Crystal  Symmetry  System  Theory  Remark  Result
tetragonal ZnBeTe₂  I-42d  temperature: 300  r²SCAN+rVV10  -  largest principal value of the r2SCAN BTE lattice thermal conductivity tensor at 300 K 17.23 W/mK; Tr(κL)/3 of the isotopically pure material at 300 K (BTE, r2SCAN functional) 17.80 W/mK; 4-phonon to total scattering rate ratio for heat-carrying modes (phonon BTE, r2SCAN, 300 K) 9.4 %; phonon MFP at 50% of cumulative κL at 300 K from the Boltzmann transport equation with r2SCAN 205.5 nm; lattice thermal conductivity along the a axis at 300 K from the Boltzmann transport equation with r2SCAN 17.23 W/mK; phonon thermal conductivity along b at 300 K from r²SCAN Boltzmann transport calculations 17.23 W/mK
tetragonal ordered Mg₀.₈Zn₀.₂Se  I-4  temperature: 300  r²SCAN+rVV10  -  largest principal value of the r2SCAN BTE lattice thermal conductivity tensor at 300 K 14.74 W/mK; Tr(κL)/3 of the isotopically pure material at 300 K (BTE, r2SCAN functional) 15.10 W/mK; 4-phonon to total scattering rate ratio for heat-carrying modes (phonon BTE, r2SCAN, 300 K) 14.0 %; phonon MFP at 50% of cumulative κL at 300 K from the Boltzmann transport equation with r2SCAN 157.8 nm; lattice thermal conductivity along the a axis at 300 K from the Boltzmann transport equation with r2SCAN 14.74 W/mK; phonon thermal conductivity along b at 300 K from r²SCAN Boltzmann transport calculations 14.74 W/mK
rhombohedral CdZnSeS  R3m  -  r²SCAN+rVV10  -  largest principal value of the r2SCAN BTE lattice thermal conductivity tensor at 300 K 5.45 W/mK
tetragonal MgCdZn₂Te₄  I-4  temperature: 300  r²SCAN+rVV10  -  largest principal value of the r2SCAN BTE lattice thermal conductivity tensor at 300 K 6.87 W/mK; Tr(κL)/3 of the isotopically pure material at 300 K (BTE, r2SCAN functional) 6.90 W/mK; 4-phonon to total scattering rate ratio for heat-carrying modes (phonon BTE, r2SCAN, 300 K) 19.4 %; phonon MFP at 50% of cumulative κL at 300 K from the Boltzmann transport equation with r2SCAN 230.2 nm; lattice thermal conductivity along the a axis at 300 K from the Boltzmann transport equation with r2SCAN 6.87 W/mK; phonon thermal conductivity along b at 300 K from r²SCAN Boltzmann transport calculations 6.87 W/mK
tetragonal CdBeTe₂  I-42d  temperature: 300  r2SCAN  -  largest principal value of the r2SCAN BTE lattice thermal conductivity tensor at 300 K 6.74 W/mK; Tr(κL)/3 of the isotopically pure material at 300 K (BTE, r2SCAN functional) 6.62 W/mK; 4-phonon to total scattering rate ratio for heat-carrying modes (phonon BTE, r2SCAN, 300 K) 11.9 %; phonon MFP at 50% of cumulative κL at 300 K from the Boltzmann transport equation with r2SCAN 153.2 nm; lattice thermal conductivity along the a axis at 300 K from the Boltzmann transport equation with r2SCAN 6.74 W/mK; phonon thermal conductivity along b at 300 K from r²SCAN Boltzmann transport calculations 6.74 W/mK
tetragonal TiGeO₄  I4₁md  temperature: 300  r2SCAN  -  largest principal value of the r2SCAN BTE lattice thermal conductivity tensor at 300 K 8.19 W/mK; Tr(κL)/3 of the isotopically pure material at 300 K (BTE, r2SCAN functional) 7.90 W/mK; 4-phonon to total scattering rate ratio for heat-carrying modes (phonon BTE, r2SCAN, 300 K) 11.2 %; phonon MFP at 50% of cumulative κL at 300 K from the Boltzmann transport equation with r2SCAN 8.6 nm; lattice thermal conductivity along the a axis at 300 K from the Boltzmann transport equation with r2SCAN 8.19 W/mK; phonon thermal conductivity along b at 300 K from r²SCAN Boltzmann transport calculations 8.19 W/mK
cubic ZrPtSn  F-43m  -  r²SCAN+rVV10  -  largest principal value of the r2SCAN BTE lattice thermal conductivity tensor at 300 K 17.49 W/mK; increase in lattice thermal conductivity on isotopic purification at 300 K (dispersion-corrected r2SCAN) 5.45 %
tetragonal CuIn₅Se₈  P-42m  -  r2SCAN  -  largest principal value of the r2SCAN BTE lattice thermal conductivity tensor at 300 K 3.73 W/mK
monoclinic silver plumbite (Ag₂PbO₂)  C2/c  -  r2SCAN  -  largest principal value of the r2SCAN BTE lattice thermal conductivity tensor at 300 K 3.15 W/mK
Sm2(CN2)3  R-3c  -  r2SCAN  -  largest principal value of the r2SCAN BTE lattice thermal conductivity tensor at 300 K 2.75 W/mK
orthorhombic Al₂Te₂Se  Imm2  -  r²SCAN+rVV10  -  largest principal value of the r2SCAN BTE lattice thermal conductivity tensor at 300 K 9.66 W/mK
Cd2Si2As3P  C2  -  r2SCAN  -  largest principal value of the r2SCAN BTE lattice thermal conductivity tensor at 300 K 9.25 W/mK
NaBeAs  P63/mmc  -  r²SCAN+rVV10  -  largest principal value of the r2SCAN BTE lattice thermal conductivity tensor at 300 K 14.90 W/mK
monoclinic GeSi₂O₆  C2/c  -  r2SCAN  -  largest principal value of the r2SCAN BTE lattice thermal conductivity tensor at 300 K 4.95 W/mK
α-calcium fluoride  -  -  r2SCAN  -  largest principal value of the r2SCAN BTE lattice thermal conductivity tensor at 300 K 10.93 W/mK; r2SCAN gain in phonon thermal conductivity at 300 K with all elements monoisotopic 0.6 %
YAlTeO6  P-31c  -  r2SCAN  -  largest principal value of the r2SCAN BTE lattice thermal conductivity tensor at 300 K 12.59 W/mK
orthorhombic ZnAlPSe  Pca2₁  temperature: 300  r²SCAN+rVV10  -  largest principal value of the r2SCAN BTE lattice thermal conductivity tensor at 300 K 16.30 W/mK; Tr(κL)/3 of the isotopically pure material at 300 K (BTE, r2SCAN functional) 14.16 W/mK; 4-phonon to total scattering rate ratio for heat-carrying modes (phonon BTE, r2SCAN, 300 K) 9.0 %; phonon MFP at 50% of cumulative κL at 300 K from the Boltzmann transport equation with r2SCAN 220.7 nm; lattice thermal conductivity along the a axis at 300 K from the Boltzmann transport equation with r2SCAN 12.75 W/mK; phonon thermal conductivity along b at 300 K from r²SCAN Boltzmann transport calculations 12.01 W/mK
orthorhombic AgMg₂InS₄  Pmn2₁  temperature: 300  r2SCAN  -  largest principal value of the r2SCAN BTE lattice thermal conductivity tensor at 300 K 2.87 W/mK; Tr(κL)/3 of the isotopically pure material at 300 K (BTE, r2SCAN functional) 2.48 W/mK; 4-phonon to total scattering rate ratio for heat-carrying modes (phonon BTE, r2SCAN, 300 K) 21.1 %; phonon MFP at 50% of cumulative κL at 300 K from the Boltzmann transport equation with r2SCAN 77.8 nm; lattice thermal conductivity along the a axis at 300 K from the Boltzmann transport equation with r2SCAN 2.87 W/mK; phonon thermal conductivity along b at 300 K from r²SCAN Boltzmann transport calculations 2.04 W/mK
AgCuZnSiTe4  I-4  temperature: 300  r2SCAN  -  largest principal value of the r2SCAN BTE lattice thermal conductivity tensor at 300 K 3.28 W/mK; Tr(κL)/3 of the isotopically pure material at 300 K (BTE, r2SCAN functional) 3.22 W/mK; 4-phonon to total scattering rate ratio for heat-carrying modes (phonon BTE, r2SCAN, 300 K) 18.1 %; phonon MFP at 50% of cumulative κL at 300 K from the Boltzmann transport equation with r2SCAN 99.0 nm; lattice thermal conductivity along the a axis at 300 K from the Boltzmann transport equation with r2SCAN 3.28 W/mK; phonon thermal conductivity along b at 300 K from r²SCAN Boltzmann transport calculations 3.28 W/mK
monoclinic Th₆PtC₄  C2/m  temperature: 300  r²SCAN+rVV10  without scattering by electrons; metallic, and in good metals electrons carry most of the heat; the lattice part leaves out scattering by electrons, so may be too high  largest principal value of the r2SCAN BTE lattice thermal conductivity tensor at 300 K 1.55 W/mK; Tr(κL)/3 of the isotopically pure material at 300 K (BTE, r2SCAN functional) 1.37 W/mK; lattice thermal conductivity along the a axis at 300 K from the Boltzmann transport equation with r2SCAN 1.41 W/mK; phonon thermal conductivity along b at 300 K from r²SCAN Boltzmann transport calculations 1.16 W/mK; lattice contribution to the c-axis thermal conductivity at 300 K from Boltzmann transport theory at the r2SCAN level 1.47 W/mK
tetragonal In₂TeS₂  I4₁md  -  r²SCAN+rVV10  -  largest principal value of the r2SCAN BTE lattice thermal conductivity tensor at 300 K 1.80 W/mK
Sn3SiO8  Immm  -  r2SCAN  -  largest principal value of the r2SCAN BTE lattice thermal conductivity tensor at 300 K 22.56 W/mK
Sc2GaS  Cmcm  temperature: 300, grain: 1  r²SCAN+rVV10  without scattering by electrons; metallic, and in good metals electrons carry most of the heat; the lattice part leaves out scattering by electrons, so may be too high  largest principal value of the r2SCAN BTE lattice thermal conductivity tensor at 300 K 15.63 W/mK; Tr(κL)/3 of the isotopically pure material at 300 K (BTE, r2SCAN functional) 12.69 W/mK; lattice thermal conductivity along the a axis at 300 K from the Boltzmann transport equation with r2SCAN 13.64 W/mK; phonon thermal conductivity along b at 300 K from r²SCAN Boltzmann transport calculations 8.22 W/mK; lattice contribution to the c-axis thermal conductivity at 300 K from Boltzmann transport theory at the r2SCAN level 15.63 W/mK
orthorhombic MgHg₂Te₃  Imm2  temperature: 300  r²SCAN+rVV10  -  largest principal value of the r2SCAN BTE lattice thermal conductivity tensor at 300 K 0.74 W/mK; Tr(κL)/3 of the isotopically pure material at 300 K (BTE, r2SCAN functional) 0.63 W/mK; 4-phonon to total scattering rate ratio for heat-carrying modes (phonon BTE, r2SCAN, 300 K) 35.0 %; phonon MFP at 50% of cumulative κL at 300 K from the Boltzmann transport equation with r2SCAN 24.4 nm; lattice thermal conductivity along the a axis at 300 K from the Boltzmann transport equation with r2SCAN 0.74 W/mK; phonon thermal conductivity along b at 300 K from r²SCAN Boltzmann transport calculations 0.49 W/mK
B2AsP  I-42d  -  r2SCAN  -  largest principal value of the r2SCAN BTE lattice thermal conductivity tensor at 300 K 263.23 W/mK
α-strontium uranate  -  -  r2SCAN  -  largest principal value of the r2SCAN BTE lattice thermal conductivity tensor at 300 K 8.16 W/mK
tetragonal BaLa₂ZnO₅  I4/mcm  -  r2SCAN  -  largest principal value of the r2SCAN BTE lattice thermal conductivity tensor at 300 K 2.80 W/mK
tetragonal Cu₂InAlS₄  I-42m  -  r2SCAN  -  largest principal value of the r2SCAN BTE lattice thermal conductivity tensor at 300 K 7.15 W/mK
beta-strontium aluminate  P6₃  -  r2SCAN  -  largest principal value of the r2SCAN BTE lattice thermal conductivity tensor at 300 K 1.99 W/mK
hexagonal BaGeTeO₆  P-6c2  -  r2SCAN  -  largest principal value of the r2SCAN BTE lattice thermal conductivity tensor at 300 K 11.78 W/mK
orthorhombic perovskite sodium tantalate  Pnma  -  r2SCAN  -  largest principal value of the r2SCAN BTE lattice thermal conductivity tensor at 300 K 4.66 W/mK
rhombohedral CdAl₄As₄Se  R3m  -  r2SCAN  -  largest principal value of the r2SCAN BTE lattice thermal conductivity tensor at 300 K 21.05 W/mK